When hexagonal Hg4CrGaO7 (P6_3/mmc, hexagonal) is calculated with PBE+U, the net magnetic moment μ is 0.23 μ_B/atom.
We ran DFT-PBEsol on tetragonal Sr2ScBiO6 (P4/mmm, tetragonal) and found that its volume is 14.0 Å³ per atom.
When trigonal ZrTiSe4 (P-3m1, trigonal) (in the ZrTiS4 lattice) is calculated with LAK, the electronic density of states near the Fermi level (within about 0.2 eV) is 0.153 states/eV per atom.
When Be4I5Br3 (P1) (-1.5% biaxial strain in the (001) plane, other dimensions held) is calculated with GLLB-SC, the effective mass of electrons is 0.86 m₀.
We ran DFT (LDA) on GaAl2P3 (C222) (-3% biaxial strain in the (010) plane, other dimensions held) (remark: doubtful) and found that its effective mass of electrons is 0.33 m₀.
We ran PBE+D3(BJ) on tetragonal yttrium oxyiodide (YOI) (P4/nmm, tetragonal) and found that its static dielectric constant ε0 is 13.0.
We ran DFT (r2SCAN) on NiAs-type MoN (P63/mmc) and found that its electronic density of states near the Fermi level (within about 0.2 eV) is 0.438 states/eV per atom and its average vF is 7.350 10⁵ m/s.
We ran LDA (VWN) on cubic zirconium diselenide (ZrSe2) (Fm-3m, cubic) (remark: doubtful) and found that its electronic density of states near the Fermi level (within about 0.2 eV) is 0.540 states/eV per atom.
We ran DFT (r2SCAN) on a two-dimensional (2D) nanosheet of indium monosulfide (InS) (in-plane εxx = εyy = +1%) and found that its mean nearest-neighbour distance is 2.537 Å, its distance between the outermost atomic planes is 3.054 Å, its shortest S–X distance (X in the first shell) is 2.537 Å and its longest center-to-vertex distance in the S coordination polyhedron is 2.582 Å.
We ran PBE+SOC on tetragonal zirconia (ZrO2) (P4_2/nmc, tetragonal) (remark: doubtful) and found that its reciprocal of the direction-averaged inverse hole effective mass is 1.549 m₀.
When Mg3ZnO4 (Pm-3m) is calculated with PET-OMAD-S+D3(BJ) (machine-learned potential), the structural energy difference relative to the Pmmm form is -2.84 meV per atom.
We ran DFT-PBE on trigonal Ga2Al4AsPSb4 (P3m1, trigonal) (-1.6% equibiaxial strain in (0001)) and found that its lattice parameter a is 4.191 Å, its unit-cell parameter c is 21.05 Å, its theoretical density is 4.358 g/cm³, its mean nearest-neighbour distance is 2.543 Å, its shortest As–X distance (X in the first shell) is 2.492 Å and its longest center-to-vertex distance in the As coordination polyhedron is 2.535 Å.
We ran GFN1-xTB (tight binding) on monoclinic Mo4SSe7 (Pm, monoclinic) (+0.75% equibiaxial strain in (001)) (remark: doubtful: it relaxed to a cell whose proportions differ from the given one's by over 8%) and found that its calculated lowest direct bandgap is 1.014 eV.
We ran DFT-PBEsol on a sheet of TaNbSe2S2I4 (+3% uniaxial strain in its plane, at right angles to a shortest lattice vector) and found that its in-plane lateral strain is -0.540 %.
When Zr3Si3N8 (C2) is calculated with MACE-MPA-0 (machine-learned potential), the B0 is 141 GPa.
When tetragonal Cs2CuInBr6 (P4/mmm, tetragonal) is calculated with optB88-vdW, the volume is 32.1 Å³ per atom.
When a sheet of Bi5SbSeTe8 is calculated with PBE0@PBE, the calculated lowest direct bandgap is 2.089 eV.
We ran DFT-PBEsol on trigonal Hg2AsCl (P3m1, trigonal) and found that its ΔHf is -0.13 eV/atom.
We ran DFT (r2SCAN) on monoclinic SnSi7 (Cm, monoclinic) (uniaxial strain ∥ [100]: +4.5%, transverse dimensions constant) and found that its uniaxial normal stress (compression negative) is 7.182 GPa.
When trigonal GeSi2 (P-3m1, trigonal) (+1.2% equibiaxial strain in (0001)) is calculated with DFT-PBEsol, the volume is 21.2 Å³ per atom.
When Si8C7Ge (Pm) (+0.75% uniaxial strain along [001]) is calculated with DFT-PBE, the electronic density of states near the Fermi level (within about 0.4 eV) is 0.083 states/eV per atom, the strain energy is 0.628 meV per atom and the uniaxial normal stress (compression negative) is 2.358 GPa.
We ran SevenNet-0+D3(BJ) (machine-learned potential) on tetragonal Ba2S3 (I4_1md, tetragonal) (+1.5% axial strain in the [001] direction) and found that its volume is 28.6 Å³ per atom.
When cubic SrPbHf2O6 (Fm-3m, cubic) (in the SrCaHf2O6 lattice) is calculated with DFT-PBEsol (remark: doubtful), the reciprocal of the direction-averaged inverse hole effective mass is 1.436 m₀.
When rhombohedral NaCu3O2 (R-3m, rhombohedral) (under 2.5 GPa pressure) is calculated with BLYP, the effective mass of electrons is 2.76 m₀.
When pyrite-type magnesium ditelluride (+0.75% equibiaxial strain in (111)) is calculated with rSCAN, the calculated E_gap is 1.34 eV.
When HfZrTiN3 (I4mm) is calculated with DFT (LDA), the calculated E_gap is 0.00 eV.
We ran DFT-PBEsol on tetragonal InAl2F9 (P4/mmm, tetragonal) (under 6 GPa pressure) and found that its volume is 13.3 Å³ per atom.
We ran DFT-PBE on tetragonal LaIr2Si2 (I4/mmm, tetragonal) and found that its electronic density of states near the Fermi level (within about 0.2 eV) is 0.383 states/eV per atom.
We ran PET-OMat-S (machine-learned potential) on L12 Pt3Al (-0.8% equibiaxial strain in (001)) and found that its strain energy is 1.565 meV per atom and its average of the two in-plane principal stresses (tension taken as positive) is -2.155 GPa.
We ran r²SCAN+rVV10 on trigonal TiSiC2 (P3m1, trigonal) (+1.5% equibiaxial strain in (0001)) and found that its effective mass of electrons is 0.29 m₀.
We ran DFT-PBE on monoclinic InGa3As2Sb2 (Pm, monoclinic) ((001) biaxial strain, ε∥ = -3%, ε⊥ = 0) and found that its mean nearest-neighbour distance is 2.544 Å, its shortest Ga–X distance (X in the first shell) is 2.505 Å and its longest center-to-vertex distance in the Ga coordination polyhedron is 2.680 Å.
When SiC7 (P-43m) (+2.4% biaxial strain in the (001) plane) is calculated with PET-OMat-S (machine-learned potential) (remark: without LO-TO splitting), the highest-frequency Γ mode without LO–TO splitting is 1160 cm^-1.